Calculated properties

compound	space group	system	functional	remark	result
diamond (carbon)	-	Ge_C-Be_C associate, lowest-energy configuration for each charge state	hybrid DFT (HSE06)	the pair may not be bound	lowest eigenvalue of the elastic dipole tensor in charge state -2, with the Fermi level at the VBM (positive for lattice expansion) 39.4 eV; elastic dipole P_mid (intermediate eigenvalue, positive for outward expansion of the crystal), charge -2, EF = VBM 43.0 eV; largest eigenvalue of the defect force-dipole tensor at charge -2, with the Fermi level at the valence band edge (positive when the defect expands the lattice) 43.0 eV
hafnon (hafnium(IV) silicate)	-	Ti_Hf-B_Si associate, charge -1, atom: Ti with 8 O at 2.00 to 2.65 Å, part of the defect	HSE06 ΔSCF on r²SCAN geometries	such values missed their lab check, which had only other elements	ΔEB(Ti 2p) relative to Ti_Hf (q = 0) -0.54 eV
monoclinic gallium sesquioxide	-	Hf_Ga-Be_Ga associate, C1-symmetry pair on gallium sites with coordination numbers 6 and 4, Q = 0 e	HSE06 at r²SCAN's lattice	-	average distance between the defect Be atom and 2 neighboring O atoms 1.650 Å
Si-N bond breaking by H2O (aqueous, Si3N4 cluster model SiF3-N(SiH3)2)	-	model with 6 extra explicit waters, reacting associatively in pure water	PBE0-D3(BJ)/SMD//B3LYP-D4	this method missed its lab check; the vibrations don't confirm a saddle; ωB97M-V's Si-N barriers are far below those from measured etch rates	largest free energy barrier at 25 °C measured from the reactants or any preceding minimum 38.6 kJ/mol; log10 of the Eyring rate constant per bond (s⁻¹) in pure water at 25 °C 6.0
HF2⁻-mediated aqueous cleavage, with NH4⁺, of the Si-Si bond of SiHF-Si on a cage edge, in a ten-atom silicon cluster model capped with H mimicking a (100) face	-	with 3 extra water molecules treated explicitly, 1 mol L⁻¹ preassembled etchant, via an associative pathway	LC-ωPBE-D3(BJ)/SMD//B3LYP-D4	this method missed its lab check	largest free energy barrier at 25 °C measured from the reactants or any preceding minimum 80.3 kJ/mol; decadic logarithm of the Eyring–Polanyi rate per bond in s⁻¹ at 25 °C with the pre-formed etchant complex at 1 mol dm⁻³ -1.3
otherwise hydrogen-terminated Si(111) surface	-	band of the Si-H stretch of SiH bonded to three Si (2 modes per cell) beside the reacting site before the step B2H6(g) → BH3* + BH3(g) (at two neighbouring top atoms (bare Si and bare Si)), cell covering 1.2 square nanometres	rev-vdW-DF2	-	intensity-weighted band center in the harmonic approximation 2072 cm-1
amorphous indium gallium zinc oxide with an atomic ratio of In:Ga:Zn = 2:1:2	-	O atom (bonded to 4 In; 3.89 Å from the defect) at interstitial H (charge +1; as a hydroxyl; nearest metals In at 2.6 Å, In at 2.7 Å, Ga at 2.7 Å, In at 2.8 Å and In at 3.0 Å)	DFT (r2SCAN)	such values missed their lab check; a learned potential made the glass	¹⁷O quadrupolar coupling constant C_Q -2.82 MHz; EFG tensor asymmetry 0.74
bare Mo(110)	-	ordered monolayer of the thiol C7H8S (R-SH → RS* + ½ H2, R = benzyl), 4.77 molecules per nm², 2 per cell	BEEF-vdW on rev-vdW-DF2 geometries	this kind of calculation missed its lab check; such changes were mostly too negative	Φ_coated − Φ_uncoated -1.49 eV
amorphous indium gallium oxide with an atomic In:Ga ratio of 2:1	-	mean spectrum of 8 random O atoms, melt-quench model no. 5, without defects, 1 eV smearing, energy calibration from the experimental ZnO peak position	r²SCAN with half a core hole	not checked against measurements; a learned potential made the glass	O K-edge XANES peak height (absolute cross section, peak 1 of 2) 1.02 Mb; σ_abs at O K-edge peak 2 of 2 0.85 Mb
α-cristobalite SiO2(101) at a hydroxyl coverage of 4.9 nm⁻² (one OH per silanol Si)	-	reaction Zn-O-H* + ZnEt2 → Zn-O-ZnEt* + C2H6 (next cycle's ligand exchange; following O-H* + ZnMe2 → O-ZnMe* + CH4 and then O-ZnMe* + H2O → O-Zn(OH)* + CH4; the grafted Zn is bonded to one O and one OH of the surface), calculated in a cell of 1.63 square nanometers	HSE06-D3(BJ)//r²SCAN+rVV10	the reference surface relaxed to a lower form	E_LUMO of the reacted slab vs. vacuum (any gas-phase product removed) -1.52 eV
Ge (germanium)	No. 227	ordered alloy with Al on 1 of 16 Ge sites, cell formula Ge15Al, SG F-43m, charge 0, tensile axis [111], other σij = 0	DFT (r2SCAN)	-	true stress at 1% tensile strain 1.24 GPa; true stress at 2.5% tensile strain 3.10 GPa; true stress at 5% tensile strain 6.00 GPa; true stress at 7.5% tensile strain 8.72 GPa; true stress at 10% tensile strain 10.9 GPa; true stress at 12.5% tensile strain 12.8 GPa
short-circuited Ru(0001)/Pca2_1-HfO2(111)/Ru(0001) heterostructure	-	6 cation planes thick, hcp Ru strained to fit the film, abrupt single-domain model, polarization counted from cubic fluorite, with 1 O removed for each outermost cation at its top interface, at the bottom electrode	PBEsol with a finer k-mesh on r²SCAN+rVV10 geometries	the same calculation in r2SCAN+rVV10 missed its lab check; includes any change in the interface's bonding	n-type SBH difference between polarization states (away from minus toward the electrode) -0.30 eV
gas-phase dissociative electron attachment e⁻ + NbCl5(NMe3) → NbCl5⁻ + NMe3	-	-	B2GP-PLYP-D3(BJ)//ωB97X-D3(BJ)	not checked against measurements	thermodynamic energy threshold E_thr at 0 K -2.01 eV
gas-phase silylation reaction SiBr4 + SiH2Cl2 → SiHCl2SiBr3 + HBr	-	-	ωB97X-D3(BJ)	-	298 K reaction entropy at 1 bar -1.1 J/(mol K); vibrational zero-point term in ΔrH -6.2 kJ/mol
zinc-blende aluminium arsenide	-	B_i, most stable configuration on the diffusion path	hybrid DFT (HSE06)	a rival form or path lies close; not checked against measurements	ΔV_rel (q = -1, EF = EV) 16.6 Å³; V_rel (q = -1, EF = CBM) 20.0 Å³
Ge–Ge scission by F⁻ in aqueous media (germanium modeled as the GeH2(GeH3)–GeH3 cluster)	-	2 extra explicit H2O, [etchant] = 1 M, direct route, no adduct	PBE0-D3(BJ)/SMD//B3LYP-D4	this method missed its lab check; no saddle was found, so a constrained structure stands in for it	G_rel(TS2) at 25 °C (Ge–O bond making, isolated reactants = 0) 135.2 kJ/mol
the reaction Ru(CH3)F4* → RuF4* + CH3* on Al/Ru-terminated RuAl(110)	-	-	rev-vdW-DF2	this method puts whole depositions too far uphill	ΔE_rxn (species adsorbed separately) -0.46 eV
a single Ti adatom on Pt(111) under 1.5% of biaxial tension	-	-	transition-state theory on RPBE with PBEsol's prefactor	not checked against measurements	single-path hopping rate in the most favorable direction at 25 °C 1.6e+08 s⁻¹; single-path hopping rate in the most favorable direction at 100 °C 1.2e+09 s⁻¹; single-path hopping rate in the most favorable direction at 250 °C 1.2e+10 s⁻¹; single-path hopping rate in the most favorable direction at 400 °C 4.5e+10 s⁻¹
gas-phase dissociation ZrCl3(hfac)⁺ → ZrCl3⁺ + hfac	-	hfac: hexafluoroacetylacetonato	ωB97M-V//ωB97X-D3(BJ)	not checked against measurements	D(0 K) 2.80 eV
bare (-111) surface of the monoclinic polymorph of ZrO2	-	ordered monolayer of the phosphonic acid C11H23O3P (R-PO(OH)2 → RPO3H* + H*, R = undec-10-enyl, H* on a surface anion), coverage 2.25 molecules nm⁻², 1 per surface cell	rev-vdW-DF2	this kind of calculation missed its lab check; such changes were mostly too negative; protons moved, so the layer isn't quite the equation's product	work function change upon coating (vacuum level shift, no band bending) -0.89 eV
amorphous indium zinc oxide with an atomic In:Zn ratio of 1:2	-	O atom (bonded to 2 In and 2 Zn at 1.99 to 2.51 Å), defect-free, melt-quenched sample 3	LAK on r²SCAN geometries	such values missed their lab check; a learned potential made the glass	¹⁷O quadrupolar coupling constant C_Q 3.10 MHz
homogeneous gas reaction of IrCl(CO)3 with N2O yielding IrOCl(CO)3 and N2 by transfer of an oxygen atom	-	-	ωB97M-V//ωB97X-D3(BJ)	this method missed its lab check on transition metals' reaction enthalpies; a species has a lower, rearranged form	enthalpy of reaction at 298 K 2.8 kJ/mol; Gibbs free energy of reaction at 100 °C and 1 bar 3.6 kJ/mol; Gibbs free energy of reaction at 200 °C and 1 bar 3.6 kJ/mol; Gibbs free energy of reaction at 300 °C and 1 bar 3.3 kJ/mol; Gibbs free energy of reaction at 400 °C and 1 bar 3.1 kJ/mol
SiO2 on the Si3N4 substrate	-	N atom (bonded to 1 N at 1.33 Å and 2 Si at 1.78 to 1.82 Å; 3.4 Å from the defect's centre; 3.0 Å into the amorphous Si3N4 from the interface) at interstitial O (charge +1; spin moment 1 μB; 0.6 Å into the amorphous Si3N4 from the interface) in a stack	hybrid DFT (HSE06)	one small model of the interface	net charge on N from ground-state IAO population analysis -0.54 e
amorphous indium gallium zinc oxide with an atomic ratio of In:Ga:Zn = 1:4:1	-	O atom (bonded to 3 Ga; 2.78 Å from the defect) at an O vacancy holding one H (charge +1; as H on metal; the missing O was bonded to 1 In and 2 Ga; nearest metals Ga at 2.1 Å, In at 2.5 Å, Ga at 2.6 Å, Ga at 3.2 Å and Ga at 3.4 Å)	LAK on r²SCAN geometries	such values missed their lab check; a learned potential made the glass	¹⁷O quadrupolar coupling constant C_Q 3.83 MHz
ZrB2	P6/mmm	Mn migration by the interstitial mechanism	RPBE on r²SCAN geometries	not checked against measurements	migration barrier within the (001) plane 1.42 eV; barrier to long-range 3D migration 1.67 eV; energy cost of the true interstitial over the most stable form, where it replaces a host atom on its site 0.67 eV; direct interstitial hopping barrier (no intermediate substitutional configuration) 0.74 eV
hexagonal Re (rhenium)	No. 194	free-standing 0.63 nm thick (10-11) film, 6 atomic layers thick, both Re surface layers 0.35 Å above the subsurface layer as cut, current in the [1-210] direction at 300 K	RPBE on rescaled r²SCAN geometries	not checked against measurements	ballistic conductance per unit width at E − EF = -0.2 eV 10.1 G₀/nm; ballistic conductance per unit width at E − EF = -0.1 eV 10.7 G₀/nm; ballistic conductance per unit width at E − EF = +0.1 eV 11.2 G₀/nm; ballistic conductance per unit width at E − EF = +0.2 eV 12.1 G₀/nm
bare α-Al2O3(0001)	-	Si atom (in C6H16NSi; bonded to 2 H and N, and to 2 O of the surface) of the adsorbed product of the step SiH3* → SiH2* + H* (earlier: SiH3(NiPr2) dissociates at its bond to NiPr2), coverage 0.73 per nm²	r²SCAN+rVV10	the product may have lower forms	interatomic distance between bonded Si and H atoms 1.47 Å; interatomic distance between bonded Si and N atoms 2.10 Å; shortest adsorbate–surface Si–O distance 1.78 Å; d_max(Si–O) to the surface 1.90 Å; z − z(top heavy atom of the adsorbate-free surface) 1.2 Å
L12 Al3Sc Σ5 (310)[001] symmetric tilt boundary with Ag replacing Al	-	boundary loaded with 0.95 solute atoms per nm²	DFT (r2SCAN)	-	minimum Ag–Al separation 2.66 Å; minimum Ag–Sc separation 3.10 Å; solute-induced expansion normal to the boundary (relative to the clean boundary) -0.01 Å
reaction of adsorbed SiH4 with adsorbed bromine to form adsorbed SiH3 and adsorbed HBr on Mo/Si-terminated tetragonal MoSi2(110)	-	-	optB88-vdW//rev-vdW-DF2	the same calculation in rev-vdW-DF2 missed its lab check; the top lies below the separated reactants or products	ETS − EIS, with the reactants adsorbed separately as the initial state 1.25 eV
interstitial H in amorphous Sn-Zn-O with an Sn/Zn atomic ratio of 1/2	-	mean value over samples	DD-PBE0 + transition-state theory with r²SCAN prefactors	a learned potential made the glass; the activation energy is too high, to judge by measurements on In-Ga-Zn oxides	log D (base 10, D in cm²/s) for the +1 charge state at 100 °C -16.8; log D (base 10, D in cm²/s) for the +1 charge state at 200 °C -13.6; log D (base 10, D in cm²/s) for the +1 charge state at 300 °C -11.5; log D (base 10, D in cm²/s) for the +1 charge state at 400 °C -10.0
wurtzite aluminium nitride	-	Si_Al-Si_Al associate, charge 0, C1 but nearly Cs symmetry, local vibrational mode: the highest of 2, mainly a stretch of N-Si	DFT (r2SCAN)	may lie within the host's longitudinal optical band	isotopic shift of the harmonic frequency on replacing both ²⁸Si atoms of the defect with ³⁰Si -5.7 cm-1
normal Ga–O bond near the Al2O3/GaN interface on the (0001) face	-	0.1 Å into the amorphous Al2O3 from interface 1, the Ga face, (0001), of GaN against Al2O3, total charge 0, reaction: among the atoms of Ga-O + HF, a step that breaks Ga-O, Al-F, O-H and Al-F and forms Ga-F, O-H, O-Al and O-Al	r²SCAN+rVV10	one path at one site in one model; not checked against measurements	energy difference between final and initial states, E_f − Ei 1.34 eV